Computed values

r²SCAN+U run on Pu3CsF9 (space group P-6m2) finished: average net Bader charge per Cs atom = 0.95 e, average net Bader charge per Pu atom = 2.11 e, average net Bader charge per F atom = -0.81 e
r²SCAN run on AuCu2Pt3 (space group P-3m1) finished: density of states at the Fermi level with spin-orbit coupling = 0.45 per eV per atom
r²SCAN run on SrCaPt (space group Pnma) finished: plasma energy = 2.46 eV, √⟨v_F²⟩ = 4.73 ×10⁵ m/s, ρλ = 39.9 ×10⁻¹⁶ Ω m², lowest free-carrier plasma energy = 2.37 eV, ω_p,max = 2.51 eV, ρ × λ (best axis) = 38.1 ×10⁻¹⁶ Ω m²
r²SCAN+rVV10 run on AsS (space group C2/m) finished: energy separation between the two highest valence bands = 1.79 eV
r²SCAN run on La2AuAl6Si4 (space group R-3m) finished: density of states at the Fermi level = 0.27 per eV per atom
r²SCAN+rVV10 run on PbK2S2 (space group P21/c) finished: d_NN(Pb–S) = 2.66 Å, d_NN(K–S) = 3.13 Å
r²SCAN run on Ba2Ag2NiO2Se2 (space group I4/mmm) finished: bulk modulus divided by modulus of rigidity = 1.91, longitudinal sound velocity = 4.13 km s⁻¹, v_t = 2.30 km s⁻¹, average sound velocity = 2.56 km s⁻¹, Debye temperature θ_D = 281 K, minimum lattice contribution to the thermal conductivity = 0.66 W/m·K
r²SCAN run on CuPd4Ba2Ge3 (space group P-4m2) finished: ε_2 at 3 eV excluding the intraband (Drude) term = 8.6, ε_2 at 5 eV excluding the intraband (Drude) term = 5.9
r²SCAN run on AlPtMn (space group P63/mmc) finished: resistivity–mean free path product along the worst axis = 11.6 ×10⁻¹⁶ Ω m², spin polarisation of the current = 35 %
r²SCAN+rVV10 run on GaSr3Na3As4 (space group P63mc) finished: hydrostatic pressure coefficient of the energy gap = 3.8 meV/GPa, calculated bandgap volume deformation potential α_V = -0.14 eV, calculated rate of change of the minimum vertical gap with the natural logarithm of volume = -0.14 eV, incompressibility K = 37.8 GPa
r²SCAN run on Al3GaSr3 (space group C2/m) finished: mean atoms-in-molecules (AIM) basin volume for Sr = 22.7 Å³, mean atoms-in-molecules (AIM) basin volume for Ga = 34.0 Å³, mean atoms-in-molecules (AIM) basin volume for Al = 34.4 Å³
r²SCAN + spin-orbit coupling run on TlYB2O6 (space group R-3) finished: r2SCAN band gap with spin-orbit coupling = 2.85 eV
r²SCAN run on WMg3O6 (space group P21/c) finished: zz component of the W electric-field-gradient tensor in its principal axis system = 9.92 ×10²¹ V/m², electric field gradient asymmetry η at the tungsten nucleus = 0.98
r²SCAN run on Y2Co2Ag (space group P4/mbm) finished: saturation magnetization = 0.22 T, degree of spin polarisation at the Fermi energy = -25 %
r²SCAN run on V2WCr (space group F-43m) finished: density of states at the Fermi level = 0.97 per eV per atom
r²SCAN run on Sn3Ag5 (space group Cmcm) finished: density of states at the Fermi level = 0.37 per eV per atom